Q: What does r2SCAN give for Fe2O3 (R-3)?
A: The formation enthalpy is -1.59 eV per atom.
Experimentally, Fe2O3 (R-3c) has a formation enthalpy of -824.2 kJ/mol, or -1.708 eV/atom.

Task: estimate the r2SCAN+D4 result for triclinic (POCl3)2(Cl2) (P-1).
Answer: formation enthalpy -1.07 eV per atom

Q: What does r2SCAN+rVV10 give for monoclinic BaSnS2 (C2/c)?
A: The formation enthalpy is -1.48 eV per atom.

Task: estimate the r2SCAN+rVV10 result for KNaP3 (Fmmm).
Answer: formation enthalpy -0.49 eV per atom

Q: What does r2SCAN+U give for K3Mn2Sc2F13 (I4/mmm)?
A: The formation enthalpy is -3.51 eV per atom.

Task: estimate the PBE result for MgC2N4H2 (P-4).
Answer: formation enthalpy -0.24 eV per atom

Q: What does r2SCAN give for tetragonal Rb2LiCuS2 (P-4m2)?
A: The formation enthalpy is -1.05 eV per atom.

Q: What does r2SCAN+rVV10 give for monoclinic PdSeO3 (palladium(II) selenite) (P21/m)?
A: The formation enthalpy is -0.70 eV per atom.

Task: estimate the r2SCAN result for KI (Fm-3m).
Answer: formation enthalpy -1.71 eV per atom
When it is measured, the formation enthalpy is -327.9 kJ/mol, or -1.699 eV/atom (298 K).

Q: What does r2SCAN+rVV10 give for CsFeSnS3 (Cmcm)?
A: The formation enthalpy is -0.79 eV per atom.

Task: estimate the r2SCAN result for GdLuGe (Pnma).
Answer: formation enthalpy -0.79 eV per atom

Q: What does r2SCAN+rVV10 give for tetragonal Cs5S2Cl (I4/mcm)?
A: The formation enthalpy is -1.50 eV per atom.

Q: What does r2SCAN+rVV10 give for Rb2LiTaO4 (P2/c)?
A: The formation enthalpy is -2.42 eV per atom.

Q: What does r2SCAN give for hexagonal CaBi3 (P63/mmc)?
A: The formation enthalpy is -0.36 eV per atom.

Q: What does r2SCAN give for monoclinic Ca3La2O6 (C2/m)?
A: The formation enthalpy is -3.29 eV per atom.

Task: estimate the r2SCAN result for monoclinic NaAgOs2O6 (C2/c).
Answer: formation enthalpy -1.09 eV per atom

Task: estimate the r2SCANh result for tetragonal SrPtGeSb2 (I4mm).
Answer: formation enthalpy -0.62 eV per atom

Q: What does r2SCAN give for Ca2Tb3GaSi2 (Cmcm)?
A: The formation enthalpy is -0.59 eV per atom.

Q: What does r2SCAN give for hexagonal ThPt2Cu (P63/mmc)?
A: The formation enthalpy is -0.93 eV per atom.

Q: What does r2SCAN give for cubic KTl (Pm-3m)?
A: The formation enthalpy is -0.02 eV per atom.
In the lab, KTl (Cmce) shows a formation enthalpy of -13.5 kcal/mol (298 K).

Q: What does PBE give for cubic Cs2PbVCl6 (Fm-3m)?
A: The formation enthalpy is -1.55 eV per atom.

Q: What does HSE06 give for Rb2Na4(O2)3 (P-6m2)?
A: The formation enthalpy is -1.00 eV per atom.

Q: What does r2SCAN give for YFe3CoB (P6/mmm)?
A: The formation enthalpy is -0.17 eV per atom.

Task: estimate the r2SCAN result for cubic ordered MnSe0.25S0.75 (P-43m).
Answer: formation enthalpy -1.07 eV per atom